[CHGNet 0.3.0 (machine-learned potential)] rutile O2Ti: elastic constant C44 = 92.00 GPa, Poisson's ratio (Hill average) = 0.300 [measured: C44 = 124 GPa (rutile, 298 K), Poisson's ratio = 0.29 (rutile)]
[MACE-MPA-0 (machine-learned potential)] magnesium cadmium zinc telluride Mg2CdZnTe4 [#160]: elastic constant C44 = 11.07 GPa, Poisson's ratio (Hill average) = 0.337, longitudinal speed of sound in a polycrystal = 3.473 km/s, transverse speed of sound in a polycrystal = 1.724 km/s, elastic Debye temperature = 178.0 K
[MACE-MPA-0 (machine-learned potential)] intermetallic TaRuCo2 [#123]: elastic constant C44 = 152.4 GPa
[PET-OMAD-S+D3(BJ) (machine-learned potential)] Al5As2P3 [#119]: elastic constant C44 = 51.85 GPa, Poisson's ratio (Hill average) = 0.292, Vickers hardness (empirical estimate) = 5.891 GPa, longitudinal speed of sound in a polycrystal = 6.647 km/s, transverse speed of sound in a polycrystal = 3.600 km/s, elastic Debye temperature = 434.7 K
[MACE-MPA-0+D3(BJ) (machine-learned potential)] cadmium zinc oxide CdZn3O4 [#160]: elastic constant C44 = 22.93 GPa, Poisson's ratio (Hill average) = 0.383, longitudinal speed of sound in a polycrystal = 5.218 km/s, transverse speed of sound in a polycrystal = 2.271 km/s, elastic Debye temperature = 323.5 K
[PET-OMat-S (machine-learned potential)] C5Si4Ta [#156]: elastic constant C44 = 83.24 GPa
[SevenNet-0 (machine-learned potential)] intermetallic Co3In2 [#164] (remark: not the ground state): elastic constant C44 = 31.37 GPa, Poisson's ratio (Hill average) = 0.405, longitudinal speed of sound in a polycrystal = 4.132 km/s, transverse speed of sound in a polycrystal = 1.649 km/s, elastic Debye temperature = 220.8 K
[MACE-MPA-0 (machine-learned potential)] MoSn3S8 [R-3m]: elastic constant C44 = 17.24 GPa, Poisson's ratio (Hill average) = 0.235, longitudinal speed of sound in a polycrystal = 3.875 km/s, transverse speed of sound in a polycrystal = 2.281 km/s, elastic Debye temperature = 263.5 K
[MACE-MPA-0+D3(BJ) (machine-learned potential)] In4SSe3 [#156]: elastic constant C44 = 10.24 GPa
[MACE-MPA-0+D3(BJ) (machine-learned potential)] Al2AsP [#160]: elastic constant C44 = 34.00 GPa
[SevenNet-0+D3(BJ) (machine-learned potential)] rubidium potassium manganese fluoride RbKMnF4 [#107]: elastic constant C44 = 14.26 GPa, Poisson's ratio (Hill average) = 0.293, longitudinal speed of sound in a polycrystal = 4.308 km/s, transverse speed of sound in a polycrystal = 2.332 km/s, elastic Debye temperature = 298.1 K
[MACE-MPA-0 (machine-learned potential)] lithium rhodium oxide LiRhO2 [#166], keeping the LiCoO2 lattice: elastic constant C44 = 95.65 GPa, Poisson's ratio (Hill average) = 0.367, longitudinal speed of sound in a polycrystal = 6.924 km/s, transverse speed of sound in a polycrystal = 3.171 km/s, elastic Debye temperature = 521.4 K